DFT results

Crystal	Case	Theory	Remark	Result
amorphous SiO2 with 4.1 OH/nm²	tetrakis(dimethylamido)hafnium adsorbed on a full inhibitor layer of bis(dimethylamino)dimethylsilane (bound by SiMe2(NMe2)2 + H* → SiC4H12N* + C2H7N; 2.1 per nm²), lateral cell area: 1.45 nm²	transition-state theory on r²SCAN+rVV10	not checked against measurements; one patch of a glass that a learned potential made; the slab has a lower form; with estimated vibrations	log10[k_des,mol (s⁻¹)] at 150 °C 11.8
amorphous Si3N4 with F and NH surface densities of 4.3 and 4.3 nm⁻², respectively	Mo(CO)6 adsorbed, lateral cell area: 1.16 nm²	transition-state theory on rev-vdW-DF2//r²SCAN+rVV10	not checked against measurements; one patch of a glass that a learned potential made; the slab has a lower form	log10[k_des,mol (s⁻¹)] at 150 °C 12.3
clean TiN(100) surface	tetrakis(dimethylamido)hafnium adsorbed on a full inhibitor layer of aniline (bound by aniline → C6H6N* + ½ H2; 4.5 per nm²), lateral cell area: 1.78 nm²	transition-state theory on optB88-vdW//r²SCAN+rVV10	not checked against measurements; its electronic state is in doubt; with estimated vibrations	log10[k_des,mol (s⁻¹)] at 150 °C 10.1; log10[k_des,mol (s⁻¹)] at 250 °C 11.9; log10[k_des,mol (s⁻¹)] at 350 °C 13.0
bare Cu(111) surface	trichloro(cyclopentadienyl)hafnium adsorbed on a full inhibitor layer of acetylacetone (enol) (bound by Hacac → C5H7O2* + ½ H2; 2.7 per nm²), lateral cell area: 1.48 nm²	transition-state theory on rev-vdW-DF2//r²SCAN+rVV10	not checked against measurements; it binds more strongly between the inhibitors; rates may be too high at low temperature; the inhibitors move aside, over an unknown barrier; with estimated vibrations	log10[k_des,mol (s⁻¹)] at 150 °C 12.2
amorphous HfO2 with 6.7 OH/nm²	tricarbonyl(trimethylenemethane)ruthenium adsorbed on a full inhibitor layer of acetic acid (bound by AcOH + OH* → C2H3O2* + H2O; 6.7 per nm²), less one molecule per cell,, lateral cell area: 1.19 nm²	transition-state theory on optB88-vdW//r²SCAN+rVV10	not checked against measurements; one patch of a glass that a learned potential made; with estimated vibrations	log10[k_des,mol (s⁻¹)] at 150 °C 10.6; log10[k_des,mol (s⁻¹)] at 250 °C 12.0; log10[k_des,mol (s⁻¹)] at 350 °C 12.8
amorphous Al2O3 with 7.2 OH per nm²	H2 adsorbed on a full inhibitor layer of ethanethiol (bound by EtSH + OH* → C2H5S* + H2O; 4.5 per nm²), 1.11 nm² cell	transition-state theory on ωB97M-V//r²SCAN+rVV10	r2SCAN+rVV10 missed its lab check on layers' densities and losses; one patch of a glass that a learned potential made; the slab has a lower form	log10[k_des,mol (s⁻¹)] at 150 °C 12.9; log10[k_des,mol (s⁻¹)] at 250 °C 12.9; log10[k_des,mol (s⁻¹)] at 350 °C 12.8; log10[k_des,mol (s⁻¹)] at 450 °C 12.8